Relaxed structures from a DFT study of these cases:
- tricarbonyl(trimethylenemethane)ruthenium adsorbed on hydroxylated monoclinic HfO2(-111), with 2.3 terminal OH and 2.3 bridging OH per nm²
- the reaction Ru(tmm)(CO)3 → RuC7H6O3* (in which the surface's O-H bond parts; Ru(tmm)(CO)3 = tricarbonyl(trimethylenemethane)ruthenium) on hydroxylated monoclinic HfO2(-111), with 2.3 terminal OH and 2.3 bridging OH per nm²
- the reaction O-H* + Ru(tmm)(CO)3 → O-Ru(CO)3(tmm·H)* (Ru(tmm)(CO)3 = tricarbonyl(trimethylenemethane)ruthenium) on hydroxylated monoclinic HfO2(-111), with 2.3 terminal OH and 2.3 bridging OH per nm²
- the reaction Ru(tmm)(CO)3 → Ru(tmm)(CO)2* + CO (Ru(tmm)(CO)3 = tricarbonyl(trimethylenemethane)ruthenium) on hydroxylated monoclinic HfO2(-111), with 2.3 terminal OH and 2.3 bridging OH per nm²

They can include metastable forms and reference structures, such as a clean host or a free molecule. Learned potentials proposed many of the starting structures, and made any amorphous part.

A slab (C7H18Hf36O81Ru), relaxed in r2SCAN+rVV10 with the first 45 atoms held:
143
Lattice="11.8704 0 0 -4.9449 11.0328 0 0 0 32.5" pbc="T T F"
H 5.751 0.775 6.004
H 0.148 4.439 6
H 6.411 8.122 6.001
O 6.536 0.742 6.556
O 0.933 4.409 6.553
O 7.196 8.091 6.554
H 7.313 2.317 6.789
H 1.708 5.995 6.787
H -3.897 9.674 6.787
O 7.827 3.063 7.194
O 2.221 6.74 7.193
O -3.384 10.418 7.194
O 10.59 0.437 7.717
O 4.985 4.115 7.717
O -0.62 7.793 7.717
O 4.18 0.523 7.891
O -1.425 4.201 7.891
O 4.84 7.878 7.891
O 1.743 1.992 8.309
Hf 9.5 2.307 8.263
O 8.008 5.67 8.308
Hf 3.895 5.984 8.263
O 2.403 9.348 8.307
Hf -1.71 9.662 8.263
Hf 6.26 0.164 8.485
O 8.253 0.694 8.528
Hf 3.756 2.563 8.468
Hf 0.655 3.841 8.484
O 2.648 4.372 8.528
Hf -1.849 6.241 8.467
Hf 6.92 7.519 8.484
O -2.957 8.05 8.527
Hf 4.416 9.918 8.467
Hf 0.508 0.409 8.787
Hf 6.774 4.087 8.787
Hf 1.168 7.764 8.787
O 5.817 2.116 9.188
O 0.213 5.793 9.187
O 6.478 9.47 9.187
O -0.556 2.245 9.378
O 5.71 5.923 9.378
O 0.104 9.6 9.378
O 8.502 3.201 9.728
O 2.897 6.879 9.728
O -2.708 10.556 9.728
O 3.697 2.765 10.432
O -1.905 6.448 10.44
O 4.361 10.119 10.433
O 6.613 0.147 10.782
O 1.005 3.831 10.789
O 7.278 7.503 10.795
O 0.204 0.296 10.938
O 6.471 3.982 10.94
O 0.865 7.653 10.94
Hf 5.492 1.976 11.292
Hf -0.12 5.661 11.305
Hf 6.156 9.329 11.294
Hf -0.268 2.278 11.544
Hf 0.391 9.63 11.541
O 4.222 0.412 11.613
O -1.382 4.092 11.618
Hf 5.997 5.96 11.566
O 4.885 7.768 11.608
O 9.626 1.683 11.674
O 4.021 5.358 11.684
O -1.585 9.035 11.682
Hf 8.509 3.499 11.751
Hf 2.914 7.173 11.751
Hf -2.701 10.847 11.751
Hf 8.363 0.122 11.976
Hf 2.754 3.792 11.978
Hf -2.844 7.47 12.004
O 1.765 1.791 12.348
O 2.434 9.148 12.348
O 8.031 5.474 12.364
O 7.233 1.954 12.495
O 1.635 5.631 12.512
O -3.976 9.302 12.516
O 4.548 3.001 12.837
O 5.215 10.357 12.843
O -1.055 6.674 12.872
O -0.281 2.536 13.575
O 5.981 6.237 13.602
O 0.386 9.899 13.566
O 8.802 3.514 13.913
O 3.223 7.21 13.932
O -2.413 10.886 13.918
O 2.413 3.645 14.069
O -3.175 7.337 14.105
O 3.085 11.03 14.064
Hf 1.468 1.682 14.508
Hf 7.728 5.358 14.513
Hf 2.135 9.042 14.492
O 5.6 1.388 14.739
Hf 7.588 1.929 14.794
Hf 4.493 3.206 14.798
O -0.003 5.073 14.775
Hf 1.994 5.599 14.769
O 6.251 8.75 14.792
Hf -3.622 9.283 14.815
Hf 5.154 10.58 14.802
Hf -1.112 6.886 14.857
O 0.243 0.096 15.009
Hf -1.263 3.468 15.036
O 6.506 3.767 15.001
O 0.924 7.449 14.976
Hf -0.603 10.825 15.019
Hf 5 7.152 15.105
O 9.66 1.572 15.419
O 4.06 5.21 15.366
O -1.542 8.943 15.397
O 3.262 1.665 15.573
O -2.351 5.317 15.567
O 3.91 9.069 15.553
O 0.415 2.709 16.1
O 6.711 6.374 16.109
O 1.072 10.065 16.093
H 0.938 3.462 16.484
H 7.225 7.116 16.52
H 1.597 10.82 16.474
O 7.311 1.322 16.73
O 1.754 4.982 16.718
O -3.863 8.689 16.753
H 8.128 1.295 17.234
H 2.599 4.842 17.155
H -3.041 8.623 17.246
O -0.552 6.966 17.373
O 4.131 7.157 17.515
C 0.336 7.195 18.068
C 3.202 7.326 18.18
H 0.717 10.191 18.779
H 2.546 10.272 18.872
C 1.628 9.823 19.231
Ru 1.715 7.584 19.324
C 1.743 5.817 20.077
O 1.76 4.775 20.544
H -0.552 8.901 20.459
C 1.586 9.268 20.545
H 3.744 9.073 20.676
C 0.391 8.547 20.858
C 2.797 8.643 20.979
H 0.339 8.002 21.793
H 2.798 8.099 21.916

A slab (C7H18Hf36O81Ru), relaxed in r2SCAN+rVV10 with the first 45 atoms held:
143
Lattice="11.8704 0 0 -4.9449 11.0328 0 0 0 32.5" pbc="T T F"
H 5.751 0.775 6.004
H 0.148 4.439 6
H 6.411 8.122 6.001
O 6.536 0.742 6.556
O 0.933 4.409 6.553
O 7.196 8.091 6.554
H 7.313 2.317 6.789
H 1.708 5.995 6.787
H -3.897 9.674 6.787
O 7.827 3.063 7.194
O 2.221 6.74 7.193
O -3.384 10.418 7.194
O 10.59 0.437 7.717
O 4.985 4.115 7.717
O -0.62 7.793 7.717
O 4.18 0.523 7.891
O -1.425 4.201 7.891
O 4.84 7.878 7.891
O 1.743 1.992 8.309
Hf 9.5 2.307 8.263
O 8.008 5.67 8.308
Hf 3.895 5.984 8.263
O 2.403 9.348 8.307
Hf -1.71 9.662 8.263
Hf 6.26 0.164 8.485
O 8.253 0.694 8.528
Hf 3.756 2.563 8.468
Hf 0.655 3.841 8.484
O 2.648 4.372 8.528
Hf -1.849 6.241 8.467
Hf 6.92 7.519 8.484
O -2.957 8.05 8.527
Hf 4.416 9.918 8.467
Hf 0.508 0.409 8.787
Hf 6.774 4.087 8.787
Hf 1.168 7.764 8.787
O 5.817 2.116 9.188
O 0.213 5.793 9.187
O 6.478 9.47 9.187
O -0.556 2.245 9.378
O 5.71 5.923 9.378
O 0.104 9.6 9.378
O 8.502 3.201 9.728
O 2.897 6.879 9.728
O -2.708 10.556 9.728
O 3.7 2.764 10.433
O -1.908 6.442 10.431
O 4.36 10.125 10.44
O 6.617 0.148 10.794
O 1.008 3.824 10.783
O 7.271 7.508 10.789
O 0.205 0.298 10.94
O 6.469 3.973 10.938
O 0.865 7.66 10.939
Hf 5.495 1.975 11.295
Hf -0.113 5.653 11.291
Hf 6.145 9.339 11.305
Hf -0.269 2.275 11.543
Hf 5.997 5.955 11.543
O 4.225 0.413 11.608
O -1.382 4.089 11.613
O 4.884 7.769 11.619
Hf 0.392 9.637 11.565
O 9.625 1.679 11.681
O 4.021 5.36 11.673
O -1.585 9.036 11.683
Hf 8.51 3.492 11.751
Hf 2.904 7.176 11.75
Hf -2.692 10.851 11.751
Hf 8.367 0.114 12.003
Hf 2.757 3.8 11.976
Hf -2.85 7.469 11.977
O 1.772 1.793 12.35
O 8.032 5.468 12.348
O 2.426 9.152 12.363
O 7.235 1.947 12.516
O 1.629 5.632 12.493
O -3.97 9.309 12.511
O 4.554 3.003 12.844
O -1.057 6.679 12.836
O 5.21 10.353 12.871
O -0.275 2.543 13.571
O 5.985 6.211 13.575
O 0.375 9.912 13.6
O 8.799 3.53 13.92
O 3.196 7.192 13.913
O -2.383 10.888 13.932
O 2.424 3.674 14.064
O -3.192 7.321 14.068
O 3.09 11.013 14.103
Hf 1.474 1.688 14.494
Hf 7.734 5.358 14.508
Hf 2.123 9.035 14.512
O -0.008 5.063 14.733
O 5.59 1.393 14.788
Hf 7.588 1.927 14.813
Hf 4.493 3.225 14.803
Hf 1.983 5.606 14.795
Hf -1.113 6.882 14.797
O 6.261 8.749 14.769
Hf -3.611 9.276 14.767
Hf 5.153 10.563 14.857
O 0.263 0.094 14.979
Hf -1.263 3.469 15.027
O 6.509 3.773 15.01
Hf 5.002 7.144 15.033
O 0.899 7.444 14.999
Hf -0.604 10.829 15.101
O 9.666 1.585 15.399
O 4.055 5.25 15.415
O -1.547 8.888 15.366
O 3.249 1.713 15.553
O -2.344 5.342 15.575
O 3.914 8.994 15.567
O 0.412 2.708 16.105
O 6.68 6.387 16.101
O 1.106 10.05 16.107
H 0.929 3.472 16.482
H 7.203 7.144 16.478
H 1.619 10.795 16.516
O 7.338 1.33 16.749
O 1.692 5.005 16.722
O -3.864 8.663 16.714
H 8.156 1.274 17.25
H -3.03 8.545 17.177
H 2.483 4.959 17.265
O 5.713 10.635 17.372
O -1.451 10.84 17.512
C 6.609 10.888 18.048
C 2.559 0.012 18.159
C 0.945 2.145 19.241
Ru 1.068 0.225 19.304
O 0.875 3.284 19.278
H 7.208 8.605 19.957
H -2.832 8.715 20.064
C -3.791 9.203 20.189
H 5.81 10.396 20.935
C -3.902 10.269 21.134
H -1.769 10.666 21.14
C 6.716 10.96 21.124
C 2.194 0.079 21.239
H -0.319 0.818 21.73
H 2.134 0.971 21.849

A slab (C7H18Hf36O81Ru), relaxed in r2SCAN+rVV10 with the first 45 atoms held:
143
Lattice="11.8704 0 0 -4.9449 11.0328 0 0 0 32.5" pbc="T T F"
H 5.751 0.775 6.004
H 0.148 4.439 6
H 6.411 8.122 6.001
O 6.536 0.742 6.556
O 0.933 4.409 6.553
O 7.196 8.091 6.554
H 7.313 2.317 6.789
H 1.708 5.995 6.787
H -3.897 9.674 6.787
O 7.827 3.063 7.194
O 2.221 6.74 7.193
O -3.384 10.418 7.194
O 10.59 0.437 7.717
O 4.985 4.115 7.717
O -0.62 7.793 7.717
O 4.18 0.523 7.891
O -1.425 4.201 7.891
O 4.84 7.878 7.891
O 1.743 1.992 8.309
Hf 9.5 2.307 8.263
O 8.008 5.67 8.308
Hf 3.895 5.984 8.263
O 2.403 9.348 8.307
Hf -1.71 9.662 8.263
Hf 6.26 0.164 8.485
O 8.253 0.694 8.528
Hf 3.756 2.563 8.468
Hf 0.655 3.841 8.484
O 2.648 4.372 8.528
Hf -1.849 6.241 8.467
Hf 6.92 7.519 8.484
O -2.957 8.05 8.527
Hf 4.416 9.918 8.467
Hf 0.508 0.409 8.787
Hf 6.774 4.087 8.787
Hf 1.168 7.764 8.787
O 5.817 2.116 9.188
O 0.213 5.793 9.187
O 6.478 9.47 9.187
O -0.556 2.245 9.378
O 5.71 5.923 9.378
O 0.104 9.6 9.378
O 8.502 3.201 9.728
O 2.897 6.879 9.728
O -2.708 10.556 9.728
O 3.697 2.775 10.439
O -1.898 6.44 10.429
O 4.359 10.117 10.433
O 6.609 0.146 10.791
O 1.017 3.827 10.795
O 7.273 7.518 10.793
O 0.206 0.299 10.943
O 6.466 3.979 10.945
O 0.862 7.651 10.936
Hf 5.485 1.992 11.31
Hf -0.098 5.645 11.29
Hf 6.143 9.334 11.288
Hf 0.387 9.631 11.545
O 4.221 0.413 11.606
Hf -0.268 2.286 11.572
O -1.378 4.088 11.597
Hf 5.991 5.964 11.578
O 4.878 7.771 11.605
O 9.633 1.667 11.68
Hf 8.521 3.479 11.74
O 4.026 5.364 11.703
O -1.6 9.04 11.666
Hf -2.696 10.87 11.739
Hf 2.905 7.173 11.758
Hf 8.354 0.112 11.98
Hf 2.769 3.793 12.011
Hf -2.84 7.468 11.958
O 8.056 5.463 12.314
O 1.76 1.801 12.36
O 2.414 9.147 12.351
O 7.243 1.95 12.495
O 1.637 5.631 12.516
O -3.988 9.317 12.532
O -1.043 6.68 12.829
O 4.539 2.986 12.869
O 5.207 10.324 12.856
O -0.293 2.57 13.606
O 6.037 6.287 13.6
O 0.34 9.859 13.582
O 8.838 3.515 13.915
O 3.199 7.228 13.947
O -2.401 10.87 13.882
O -3.172 7.357 14.047
O 2.42 3.651 14.107
O 3.06 11.01 14.055
Hf 7.774 5.324 14.423
Hf 1.455 1.695 14.509
Hf 2.116 9.046 14.507
O 5.594 1.373 14.743
Hf -3.606 9.305 14.681
Hf 7.592 1.914 14.784
O 0.001 5.071 14.787
Hf 1.998 5.603 14.821
Hf -1.093 6.897 14.783
Hf 5.145 10.584 14.811
Hf 4.486 3.203 14.876
O 6.53 3.758 14.925
O 6.299 8.761 14.918
O 0.254 0.091 14.981
O 0.9 7.456 15.017
Hf -0.607 10.836 15.046
Hf -1.272 3.483 15.13
Hf 4.968 7.189 15.122
O 4.085 5.243 15.329
O 9.67 1.528 15.356
O 3.236 1.611 15.549
O -2.326 5.394 15.485
O -1.642 8.931 15.459
O 3.904 9.067 15.552
O 6.845 6.288 16.049
O 0.438 2.703 16.12
O 1.055 10.066 16.102
H 0.961 3.433 16.538
H 1.581 10.811 16.502
O 7.326 1.298 16.704
O 1.769 5.019 16.748
O -3.836 8.983 16.931
C 6.288 6.21 17.248
H 7.234 8.51 17.2
H 8.114 1.281 17.254
O 4.904 3.115 17.27
H 2.562 5 17.291
O 5.284 7.005 17.311
H -3.073 8.554 17.336
O 9.377 3.559 17.421
C 8.452 4.141 17.848
C 5.722 3.699 17.869
Ru 6.932 4.866 18.66
H 7.526 7.421 19.855
C 7.855 6.403 20.032
H 5.213 6.665 20.011
C 5.572 5.671 20.248
H 8.915 6.269 20.213
H 4.833 4.962 20.598
C 6.932 5.5 20.653
C 7.376 4.15 20.775
H 8.424 3.956 20.963
H 6.678 3.401 21.126

A slab (C7H18Hf36O81Ru), relaxed in r2SCAN+rVV10 with the first 45 atoms held:
143
Lattice="11.8704 0 0 -4.9449 11.0328 0 0 0 32.5" pbc="T T F"
H 5.751 0.775 6.004
H 0.148 4.439 6
H 6.411 8.122 6.001
O 6.536 0.742 6.556
O 0.933 4.409 6.553
O 7.196 8.091 6.554
H 7.313 2.317 6.789
H 1.708 5.995 6.787
H -3.897 9.674 6.787
O 7.827 3.063 7.194
O 2.221 6.74 7.193
O -3.384 10.418 7.194
O 10.59 0.437 7.717
O 4.985 4.115 7.717
O -0.62 7.793 7.717
O 4.18 0.523 7.891
O -1.425 4.201 7.891
O 4.84 7.878 7.891
O 1.743 1.992 8.309
Hf 9.5 2.307 8.263
O 8.008 5.67 8.308
Hf 3.895 5.984 8.263
O 2.403 9.348 8.307
Hf -1.71 9.662 8.263
Hf 6.26 0.164 8.485
O 8.253 0.694 8.528
Hf 3.756 2.563 8.468
Hf 0.655 3.841 8.484
O 2.648 4.372 8.528
Hf -1.849 6.241 8.467
Hf 6.92 7.519 8.484
O -2.957 8.05 8.527
Hf 4.416 9.918 8.467
Hf 0.508 0.409 8.787
Hf 6.774 4.087 8.787
Hf 1.168 7.764 8.787
O 5.817 2.116 9.188
O 0.213 5.793 9.187
O 6.478 9.47 9.187
O -0.556 2.245 9.378
O 5.71 5.923 9.378
O 0.104 9.6 9.378
O 8.502 3.201 9.728
O 2.897 6.879 9.728
O -2.708 10.556 9.728
O 3.698 2.767 10.434
O -1.904 6.449 10.438
O 4.36 10.123 10.434
O 6.613 0.146 10.784
O 1.006 3.83 10.788
O 7.277 7.503 10.791
O 0.205 0.299 10.939
O 6.47 3.977 10.939
O 0.866 7.654 10.941
Hf 5.491 1.976 11.295
Hf -0.119 5.658 11.304
Hf 6.153 9.332 11.296
Hf -0.269 2.279 11.546
Hf 5.998 5.956 11.545
Hf 0.393 9.632 11.547
O 4.224 0.413 11.615
O -1.383 4.091 11.616
O 4.884 7.769 11.611
O 9.626 1.68 11.677
O 4.019 5.36 11.677
O -1.583 9.036 11.684
Hf 8.511 3.492 11.753
Hf 2.907 7.174 11.751
Hf -2.699 10.851 11.75
Hf 8.361 0.118 11.985
Hf 2.755 3.796 11.984
Hf -2.843 7.471 11.998
O 1.767 1.796 12.352
O 8.035 5.469 12.357
O 2.432 9.15 12.356
O 7.234 1.946 12.5
O 1.63 5.629 12.511
O -3.972 9.306 12.506
O 4.549 3.006 12.846
O 5.21 10.36 12.848
O -1.055 6.674 12.869
O -0.278 2.548 13.579
O 5.984 6.221 13.573
O 0.388 9.9 13.575
O 8.801 3.507 13.916
O 3.205 7.206 13.919
O -2.408 10.888 13.916
O 2.424 3.659 14.082
O -3.182 7.338 14.093
O 3.089 11.017 14.086
Hf 1.472 1.682 14.506
Hf 7.729 5.353 14.504
Hf 2.132 9.038 14.511
O 5.597 1.394 14.741
O 6.254 8.751 14.746
Hf 7.59 1.925 14.808
Hf 4.494 3.211 14.809
O -0.005 5.073 14.792
Hf 1.992 5.606 14.793
Hf -1.117 6.888 14.85
Hf -3.621 9.287 14.797
Hf 5.154 10.568 14.812
O 0.241 0.098 14.997
Hf -1.264 3.465 15.046
O 6.506 3.77 15.004
Hf 5.009 7.148 15.039
O 0.911 7.452 14.99
Hf -0.6 10.828 15.031
O 9.668 1.568 15.418
O 4.062 5.246 15.397
O -1.55 8.94 15.393
O -2.361 5.321 15.539
O 3.263 1.666 15.571
O 3.922 9.02 15.577
O 0.432 2.704 16.099
O 6.685 6.389 16.098
O 1.07 10.065 16.104
H 0.965 3.446 16.483
H 7.203 7.136 16.498
H 1.586 10.812 16.508
O 7.305 1.335 16.734
O 1.738 5.021 16.739
O -3.898 8.694 16.726
H -3.088 8.617 17.237
H 8.093 1.292 17.282
H 2.542 4.977 17.264
H 0.188 6.587 17.31
H -0.863 8.045 17.775
C -0.66 6.984 17.863
H -0.418 4.353 17.967
C -1.681 6.083 18.309
C -1.231 4.75 18.564
H 9.949 4.037 18.999
H -2.89 7.649 19.217
C -2.598 6.607 19.27
H 8.546 5.939 19.715
O 2.455 5.507 19.842
C 1.356 5.811 19.931
Ru -0.493 6.3 20
C -0.251 8.024 20.8
O -0.136 9.069 21.247
C -0.917 5.373 21.613
O -1.205 4.797 22.558

A slab (C7H18Hf36O81Ru), relaxed in r2SCAN+rVV10 with the first 45 atoms held:
143
Lattice="11.8704 0 0 -4.9449 11.0328 0 0 0 32.5" pbc="T T F"
H 5.751 0.775 6.004
H 0.148 4.439 6
H 6.411 8.122 6.001
O 6.536 0.742 6.556
O 0.933 4.409 6.553
O 7.196 8.091 6.554
H 7.313 2.317 6.789
H 1.708 5.995 6.787
H -3.897 9.674 6.787
O 7.827 3.063 7.194
O 2.221 6.74 7.193
O -3.384 10.418 7.194
O 10.59 0.437 7.717
O 4.985 4.115 7.717
O -0.62 7.793 7.717
O 4.18 0.523 7.891
O -1.425 4.201 7.891
O 4.84 7.878 7.891
O 1.743 1.992 8.309
Hf 9.5 2.307 8.263
O 8.008 5.67 8.308
Hf 3.895 5.984 8.263
O 2.403 9.348 8.307
Hf -1.71 9.662 8.263
Hf 6.26 0.164 8.485
O 8.253 0.694 8.528
Hf 3.756 2.563 8.468
Hf 0.655 3.841 8.484
O 2.648 4.372 8.528
Hf -1.849 6.241 8.467
Hf 6.92 7.519 8.484
O -2.957 8.05 8.527
Hf 4.416 9.918 8.467
Hf 0.508 0.409 8.787
Hf 6.774 4.087 8.787
Hf 1.168 7.764 8.787
O 5.817 2.116 9.188
O 0.213 5.793 9.187
O 6.478 9.47 9.187
O -0.556 2.245 9.378
O 5.71 5.923 9.378
O 0.104 9.6 9.378
O 8.502 3.201 9.728
O 2.897 6.879 9.728
O -2.708 10.556 9.728
O 3.697 2.765 10.432
O -1.905 6.448 10.44
O 4.361 10.119 10.432
O 6.613 0.147 10.782
O 1.005 3.831 10.789
O 7.278 7.503 10.795
O 0.204 0.296 10.937
O 6.471 3.982 10.94
O 0.865 7.653 10.94
Hf 5.492 1.976 11.292
Hf -0.12 5.662 11.305
Hf 6.156 9.329 11.294
Hf -0.269 2.278 11.544
Hf 0.391 9.63 11.541
O 4.223 0.412 11.613
O -1.382 4.092 11.618
Hf 5.997 5.96 11.566
O 4.885 7.768 11.608
O 9.626 1.683 11.674
O 4.02 5.358 11.683
O -1.585 9.035 11.682
Hf 8.509 3.499 11.751
Hf 2.914 7.173 11.751
Hf -2.701 10.847 11.751
Hf 8.363 0.122 11.976
Hf 2.755 3.792 11.978
Hf -2.843 7.47 12.004
O 1.765 1.791 12.347
O 2.434 9.148 12.349
O 8.031 5.474 12.364
O 7.233 1.954 12.495
O 1.635 5.631 12.512
O -3.976 9.302 12.516
O 4.548 3 12.837
O 5.214 10.358 12.843
O -1.055 6.674 12.872
O -0.282 2.536 13.575
O 5.981 6.236 13.601
O 0.386 9.898 13.567
O 8.802 3.514 13.914
O 3.223 7.21 13.933
O -2.413 10.886 13.917
O 2.413 3.644 14.068
O -3.175 7.337 14.104
O 3.085 11.03 14.064
Hf 1.468 1.681 14.508
Hf 7.729 5.358 14.513
Hf 2.135 9.042 14.493
O 5.6 1.387 14.739
Hf 7.588 1.928 14.795
Hf 4.493 3.205 14.797
O -0.003 5.073 14.775
Hf 1.995 5.598 14.769
O 6.25 8.749 14.788
Hf -3.623 9.283 14.812
Hf 5.153 10.58 14.802
Hf -1.111 6.887 14.858
O 0.243 0.096 15.009
Hf -1.263 3.468 15.036
O 6.506 3.766 15
O 0.924 7.449 14.977
Hf -0.604 10.825 15.02
Hf 5 7.152 15.104
O 9.66 1.573 15.418
O 4.06 5.208 15.363
O -1.545 8.943 15.398
O 3.262 1.664 15.573
O -2.351 5.318 15.568
O 3.91 9.07 15.553
O 0.415 2.708 16.1
O 6.712 6.374 16.107
O 1.071 10.065 16.095
H 0.939 3.461 16.484
H 7.225 7.118 16.517
H 1.596 10.819 16.477
O 7.31 1.322 16.731
O 1.754 4.98 16.718
O -3.872 8.686 16.748
H 8.126 1.296 17.237
H 2.599 4.839 17.154
H -3.054 8.624 17.249
O -0.543 6.982 17.385
O 4.144 7.151 17.504
C 0.347 7.209 18.078
C 3.217 7.32 18.173
H 0.767 10.207 18.816
H 2.598 10.26 18.881
Ru 1.74 7.581 19.327
C 1.68 9.822 19.251
C 1.753 5.808 20.066
O 1.764 4.759 20.517
H -0.492 8.921 20.507
C 1.651 9.258 20.561
H 3.807 9.033 20.661
C 0.451 8.55 20.888
C 2.859 8.614 20.974
H 0.406 7.999 21.819
H 2.866 8.063 21.906

A slab (C7H18Hf36O81Ru), relaxed in r2SCAN+rVV10 with the first 45 atoms held:
143
Lattice="11.8704 0 0 -4.9449 11.0328 0 0 0 32.5" pbc="T T F"
H 5.751 0.775 6.004
H 0.148 4.439 6
H 6.411 8.122 6.001
O 6.536 0.742 6.556
O 0.933 4.409 6.553
O 7.196 8.091 6.554
H 7.313 2.317 6.789
H 1.708 5.995 6.787
H -3.897 9.674 6.787
O 7.827 3.063 7.194
O 2.221 6.74 7.193
O -3.384 10.418 7.194
O 10.59 0.437 7.717
O 4.985 4.115 7.717
O -0.62 7.793 7.717
O 4.18 0.523 7.891
O -1.425 4.201 7.891
O 4.84 7.878 7.891
O 1.743 1.992 8.309
Hf 9.5 2.307 8.263
O 8.008 5.67 8.308
Hf 3.895 5.984 8.263
O 2.403 9.348 8.307
Hf -1.71 9.662 8.263
Hf 6.26 0.164 8.485
O 8.253 0.694 8.528
Hf 3.756 2.563 8.468
Hf 0.655 3.841 8.484
O 2.648 4.372 8.528
Hf -1.849 6.241 8.467
Hf 6.92 7.519 8.484
O -2.957 8.05 8.527
Hf 4.416 9.918 8.467
Hf 0.508 0.409 8.787
Hf 6.774 4.087 8.787
Hf 1.168 7.764 8.787
O 5.817 2.116 9.188
O 0.213 5.793 9.187
O 6.478 9.47 9.187
O -0.556 2.245 9.378
O 5.71 5.923 9.378
O 0.104 9.6 9.378
O 8.502 3.201 9.728
O 2.897 6.879 9.728
O -2.708 10.556 9.728
O 3.697 2.775 10.439
O -1.898 6.439 10.429
O 4.359 10.118 10.433
O 6.609 0.146 10.791
O 1.017 3.827 10.795
O 7.273 7.518 10.793
O 0.206 0.3 10.943
O 6.466 3.979 10.945
O 0.862 7.651 10.936
Hf 5.485 1.992 11.31
Hf -0.098 5.645 11.29
Hf 6.143 9.334 11.288
Hf 0.387 9.631 11.545
O 4.222 0.413 11.606
Hf -0.268 2.286 11.573
O -1.378 4.088 11.597
Hf 5.991 5.964 11.578
O 4.878 7.771 11.604
O 9.633 1.667 11.681
Hf 8.522 3.479 11.74
O 4.026 5.364 11.703
O -1.6 9.04 11.665
Hf -2.696 10.87 11.739
Hf 2.906 7.172 11.758
Hf 8.354 0.112 11.98
Hf 2.769 3.793 12.011
Hf -2.84 7.468 11.957
O 8.056 5.463 12.314
O 1.76 1.801 12.36
O 2.415 9.146 12.351
O 7.243 1.95 12.496
O 1.637 5.631 12.516
O -3.988 9.317 12.532
O -1.043 6.68 12.829
O 4.54 2.986 12.869
O 5.207 10.324 12.857
O -0.292 2.57 13.607
O 6.037 6.287 13.6
O 0.34 9.858 13.582
O 8.838 3.515 13.916
O 3.2 7.227 13.948
O -2.4 10.87 13.882
O -3.172 7.358 14.047
O 2.42 3.651 14.107
O 3.06 11.009 14.055
Hf 7.774 5.324 14.423
Hf 1.455 1.695 14.509
Hf 2.116 9.045 14.507
O 5.595 1.373 14.744
Hf -3.606 9.305 14.681
Hf 7.593 1.913 14.784
O 0.002 5.07 14.787
Hf 1.998 5.602 14.821
Hf -1.092 6.898 14.782
Hf 5.145 10.583 14.811
Hf 4.486 3.203 14.876
O 6.53 3.758 14.925
O 6.299 8.76 14.921
O 0.254 0.09 14.98
O 0.9 7.455 15.017
Hf -0.607 10.836 15.046
Hf -1.273 3.484 15.131
Hf 4.969 7.189 15.123
O 4.085 5.242 15.329
O 9.67 1.527 15.354
O 3.237 1.612 15.549
O -2.325 5.395 15.484
O -1.641 8.93 15.459
O 3.904 9.066 15.553
O 6.846 6.289 16.049
O 0.438 2.702 16.12
O 1.055 10.066 16.102
H 0.962 3.432 16.538
H 1.581 10.811 16.502
O 7.327 1.297 16.704
O 1.769 5.019 16.748
O -3.83 8.983 16.931
C 6.289 6.206 17.248
H 7.246 8.502 17.205
H 8.116 1.278 17.253
O 4.908 3.115 17.273
H 2.562 5.002 17.291
O 5.282 6.996 17.313
H -3.059 8.558 17.327
O 9.387 3.554 17.411
C 8.461 4.137 17.836
C 5.729 3.697 17.87
Ru 6.946 4.862 18.655
H 7.552 7.415 19.845
C 7.884 6.397 20.018
H 5.24 6.659 20.027
H 8.946 6.263 20.187
C 5.603 5.665 20.259
H 4.868 4.954 20.616
C 6.968 5.493 20.648
C 7.412 4.143 20.764
H 8.463 3.949 20.939
H 6.719 3.393 21.121
